DFT results

Within ωB97X-D3(BJ), gaseous YS (name: yttrium monosulfide) is found to have a Y-S distance of 2.256 Å.